## Pnnm RuSb2(010) covered by F-43m CdSe(110)
r2SCAN+rVV10 results
work of separation: 0.947 J/m²
shortest distance across: 2.71 Å
interface dipole: 0.136 eV

## P-4m2 InGaSb2(001) [zincblende (100)] covered by P-3m1 CaMg2Bi2(01-11), lattice match 2
r2SCAN+rVV10 results
work of separation: 0.704 J/m²
shortest distance across: 2.84 Å
interface dipole: 0.589 eV

## SnSbTe3 (P21/m)
hybrid DFT (HSE06) results
theoretical band gap: 0.00 eV

## Cmc21 Y3GaO6(110) covered by Fm-3m GeTe(110)
r2SCAN+rVV10 results
work of separation: 0.625 J/m²
shortest distance across: 1.93 Å
interface dipole: 1.92 eV

## Hg0.125Zn0.875Se0.9375Te0.0625/Ge interface, coherently strained to (110)-oriented GaAs
HSE06 with spin–orbit coupling results
remark: this method failed a lab check: barrier for electrons
electron barrier from the first layer into the second: 0.0848 eV

## amorphous CaTiO3 on 4H-SiC
r2SCAN with hybrid band edges results
remark: a learned potential made the glass; this method failed a lab check: barrier for electrons
electron barrier: -0.141 eV

## P42/mnm TiO2(100) covered by F-43m CdTe(100), lattice match 2
r2SCAN+rVV10 results
work of separation: 0.372 J/m²
shortest distance across: 2.40 Å
interface dipole: -0.186 eV

## Pmn21 Ag3PSe4(010)/Fd-3m Ge(111) interface
r2SCAN+rVV10 with HSE06 band edges results
valence offset (film less substrate): -0.542 eV
conduction offset (film less substrate): 0.115 eV

## P213 CoSi(100) on I-42d AgAlSe2(101)
r2SCAN+rVV10 with HSE06 band edges results
remark: this method failed a lab check: a barrier's change between two metals on one substrate
electron barrier: 1.02 eV
hole barrier: 1.30 eV

## Ru(11-20)/PtS2 monolayer
r2SCAN+rVV10 with HSE06 band edges results
remark: the sheet didn't stay whole; this method failed a lab check: a barrier's change between two contacts, against spectra
electron barrier: 1.93 eV
hole barrier: 0.725 eV

## Cmme Pb2OClF(010)/Fd-3m Si(100) interface
r2SCAN+rVV10 with HSE06 band edges results
valence offset (film less substrate): -2.11 eV
conduction offset (film less substrate): 0.110 eV

## Pmmn Ag3Sn(001) covered by P-6m2 WN(10-10)
r2SCAN+rVV10 results
work of separation: 1.06 J/m²
shortest distance across: 2.19 Å
contact potential: 0.882 eV

## Fddd TiSi2(111) covered by Fd-3m LiGa(111), lattice match 4
r2SCAN+rVV10 results
work of separation: 1.38 J/m²
shortest distance across: 2.49 Å
contact potential: -1.41 eV

## I-43m Li3NbO4(100) covered by Fm-3m Au(110), lattice match 3
r2SCAN+rVV10 results
remark: this method failed a lab check: work of separation
work of separation: 0.616 J/m²

## C2/m Pt3Si(10-1) on top of Ia-3 La2O3(110)
r2SCAN+rVV10 with HSE06 band edges results
remark: this method failed a lab check: a barrier's change between two metals on one substrate
electron barrier: 2.19 eV
hole barrier: 2.72 eV

## P-1 Bi4O7(010) covered by Cmcm HfTe5(010)
r2SCAN+rVV10 results
shortest distance across: 3.41 Å
interface dipole: 0.264 eV